stibnite Sb2S3 (Pnma), interstitial F by HSE06 (remark: a lower state may be missing; the guest may have taken a host atom's site; this method missed its lab check) → trap level Et − Ev (3+/+) 0.51 eV, trap depth Ec − Et (3+/+) 1.32 eV
zinc-blende GaAs, Be-for-Ga substitution paired with an As vacancy, M_tot = 0 μ_B at q = 0, M_tot = 1 μ_B at q = -1, metastable state at q = 0 by r2SCAN (remark: one charge is never the lowest (negative U); this method missed its lab check) → acceptor ionization energy (0/-) 0.83 eV, trap depth Ec − Et (0/-) 0.13 eV
cubic diamond (C), Ag interstitial defect by r2SCAN with HSE06 band edges (remark: a lower state may be missing; not converged with the cell's size; less sure for a partly filled d or f shell; the host's gap may be too narrow) → acceptor ionization energy (0/-) 2.98 eV, trap depth Ec − Et (0/-) 2.32 eV
bromellite (BeO), Gd-for-Be substitution by HSE06 (remark: the host's gap may be too narrow; this method missed its lab check; 4f levels left out) → acceptor ionization energy (0/-) 8.16 eV, trap depth Ec − Et (0/-) 1.41 eV, trap level Et − Ev (-/2-) 8.50 eV, trap depth Ec − Et (-/2-) 1.07 eV, trap level Et − Ev (2-/3-) 8.78 eV, trap depth Ec − Et (2-/3-) 0.78 eV